Simulation summary

Crystal, Functional, Formation energy relative to the atom in crystalline Si [eV], Energy change in the hop [eV]
"Si hopping along Si⁰-Si²⁺-O at a rough Si(001)/SiO2 interface (entry 26: Si-Si 2.38 Å, Si-O-Si 142°) at +4.0% strain", PET-MAD (a learned potential), 1.74, 0.297